Simulation summary

Q: What does PBEsol on HSE06 bands+SOC give for ZnCdSe2 (space group #160) (remark: doubtful)?
A: The isotropic average of the electron mobility at T = 300 K is 721.7 cm2/V·s, the μ_e,ab (300 K) is 715.8 cm2/V·s, the μ_e along c at 300 K is 733.7 cm2/V·s, the 300 K electron mobility averaged within the strain plane is 715.8 cm2/V·s, the mobility of electrons along the normal to the strained plane at T = 300 K is 733.7 cm2/V·s and the μ_h (300 K, directional average) is 65.63 cm2/V·s.

Measurements on unstrained AlN (P63mc) find an electron mobility of 426 cm²/(V s) and a hole mobility of 14 cm²/(V s) (298 K).
Q: What does PBEsol on HSE06 bands+SOC give for aluminum nitride (AlN) (space group #216) (-1% biaxial strain in the (001) plane)?
A: The isotropic average of the electron mobility at T = 300 K is 673.7 cm2/V·s, the 300 K electron mobility averaged within the strain plane is 634.3 cm2/V·s, the mobility of electrons along the normal to the strained plane at T = 300 K is 752.5 cm2/V·s, the μ_h (300 K, directional average) is 35.19 cm2/V·s, the 300 K average hole mobility in the plane of the applied strain is 39.28 cm2/V·s and the hole mobility μ_h normal to the plane of strain at 300 K is 27.00 cm2/V·s.

Task: estimate the PBEsol on HSE06 bands+SOC result for Al3AsSb2 (space group #119).
Answer: isotropic average of the electron mobility at T = 300 K 1848 cm2/V·s, μ_e,ab (300 K) 1982 cm2/V·s, μ_e along c at 300 K 1579 cm2/V·s, 300 K electron mobility averaged within the strain plane 1982 cm2/V·s, mobility of electrons along the normal to the strained plane at T = 300 K 1579 cm2/V·s and μ_h (300 K, directional average) 632.6 cm2/V·s

Q: What does PBEsol on HSE06 bands+SOC give for BiCaNa (space group #216)?
A: The isotropic average of the electron mobility at T = 300 K is 828.8 cm2/V·s.

Task: estimate the PBEsol on HSE06 bands+SOC result for distrontium germanide (Sr2Ge) (space group #225) (-0.5% uniaxial strain along [111]).
Answer: isotropic average of the electron mobility at T = 300 K 56.78 cm2/V·s, μ_n (∥ stress, 300 K) 56.69 cm2/V·s, mean electron mobility transverse to the applied stress at 300 K 56.82 cm2/V·s, μ_h (300 K, directional average) 12.01 cm2/V·s, μ_h along the stress axis at 300 K 14.62 cm2/V·s and average μ_h normal to the stress axis at 300 K 10.71 cm2/V·s

Task: estimate the PBEsol on HSE06 bands+SOC result for alpha-silver gallium oxide.
Answer: isotropic average of the electron mobility at T = 300 K 253.9 cm2/V·s, μ_e,ab (300 K) 196.1 cm2/V·s, μ_e along c at 300 K 369.3 cm2/V·s, μ_h (300 K, directional average) 26.99 cm2/V·s, basal-plane hole mobility at 300 K 27.48 cm2/V·s and μ_h along c at 300 K 26.01 cm2/V·s

As measured, HfSe2 (P-3m1) has an electron mobility of 1.589 cm²/(V s) (single crystal, Hall mobility, n-type, iodine-transported crystal, Hall effect).
Task: estimate the PBEsol on HSE06 bands+SOC result for 1T-HfSe2 (space group P-3m1) (-1.6% uniaxial strain along [11-20]).
Answer: isotropic average of the electron mobility at T = 300 K 44.03 cm2/V·s, μ_n (∥ stress, 300 K) 75.48 cm2/V·s, mean electron mobility transverse to the applied stress at 300 K 28.31 cm2/V·s, μ_h (300 K, directional average) 108.9 cm2/V·s, μ_h along the stress axis at 300 K 170.0 cm2/V·s and average μ_h normal to the stress axis at 300 K 78.36 cm2/V·s

Q: What does PBEsol on HSE06 bands+SOC give for AuGeAs (space group R3m)?
A: The isotropic average of the electron mobility at T = 300 K is 1280 cm2/V·s, the μ_e,ab (300 K) is 1037 cm2/V·s, the μ_e along c at 300 K is 1764 cm2/V·s, the μ_h (300 K, directional average) is 1070 cm2/V·s, the basal-plane hole mobility at 300 K is 1342 cm2/V·s and the μ_h along c at 300 K is 525.8 cm2/V·s.

Task: estimate the PBEsol on HSE06 bands+SOC result for WZn3N4 (space group #121) (-2% biaxial strain in the (100) plane).
Answer: isotropic average of the electron mobility at T = 300 K 73.79 cm2/V·s, 300 K electron mobility averaged within the strain plane 58.47 cm2/V·s, mobility of electrons along the normal to the strained plane at T = 300 K 104.4 cm2/V·s, μ_h (300 K, directional average) 67.68 cm2/V·s, 300 K average hole mobility in the plane of the applied strain 74.19 cm2/V·s and hole mobility μ_h normal to the plane of strain at 300 K 54.66 cm2/V·s

Q: What does PBEsol on HSE06 bands+SOC give for WSTe (space group #160) (at 4.5 GPa)?
A: The isotropic average of the electron mobility at T = 300 K is 551.1 cm2/V·s, the μ_e,ab (300 K) is 566.6 cm2/V·s, the μ_e along c at 300 K is 519.9 cm2/V·s, the μ_h (300 K, directional average) is 243.9 cm2/V·s, the basal-plane hole mobility at 300 K is 304.6 cm2/V·s and the μ_h along c at 300 K is 122.7 cm2/V·s.

Measurements on unstrained SnO2 (rutile, P42/mnm) find an electron mobility of 250 cm²/(V s).
Q: What does PBEsol on HSE06 bands+SOC give for rutile SnO2 (space group P42/mnm) (+2.4% uniaxial strain along [001])?
A: The isotropic average of the electron mobility at T = 300 K is 405.6 cm2/V·s, the μ_n (∥ stress, 300 K) is 514.2 cm2/V·s and the mean electron mobility transverse to the applied stress at 300 K is 351.2 cm2/V·s.

Q: What does PBEsol on HSE06 bands+SOC give for zirconium germanate (ZrGeO4) (space group #65) (-1.5% biaxial strain in the (010) plane)?
A: The isotropic average of the electron mobility at T = 300 K is 158.0 cm2/V·s, the 300 K electron mobility averaged within the strain plane is 190.3 cm2/V·s and the mobility of electrons along the normal to the strained plane at T = 300 K is 93.40 cm2/V·s.

Q: What does PBEsol on HSE06 bands+SOC give for In2ScYN4 (space group #25) (-1% uniaxial strain along [001])?
A: The isotropic average of the electron mobility at T = 300 K is 503.6 cm2/V·s, the μ_n (∥ stress, 300 K) is 684.8 cm2/V·s and the mean electron mobility transverse to the applied stress at 300 K is 413.0 cm2/V·s.

Task: estimate the PBEsol on HSE06 bands+SOC result for AuSr2As (space group #166).
Answer: isotropic average of the electron mobility at T = 300 K 213.8 cm2/V·s, μ_e,ab (300 K) 176.3 cm2/V·s and μ_e along c at 300 K 288.7 cm2/V·s

Q: What does PBEsol on HSE06 bands+SOC give for Al2InN3 (space group #44) (-0.5% biaxial strain in the (010) plane)?
A: The isotropic average of the electron mobility at T = 300 K is 631.3 cm2/V·s, the 300 K electron mobility averaged within the strain plane is 630.8 cm2/V·s, the mobility of electrons along the normal to the strained plane at T = 300 K is 632.3 cm2/V·s, the μ_h (300 K, directional average) is 22.25 cm2/V·s, the 300 K average hole mobility in the plane of the applied strain is 31.14 cm2/V·s and the hole mobility μ_h normal to the plane of strain at 300 K is 4.481 cm2/V·s.

Q: What does PBEsol on HSE06 bands+SOC give for Ca3S2Te (space group #164)?
A: The isotropic average of the electron mobility at T = 300 K is 73.64 cm2/V·s, the μ_e,ab (300 K) is 74.84 cm2/V·s, the μ_e along c at 300 K is 71.24 cm2/V·s, the μ_h (300 K, directional average) is 33.03 cm2/V·s, the basal-plane hole mobility at 300 K is 46.74 cm2/V·s and the μ_h along c at 300 K is 5.603 cm2/V·s.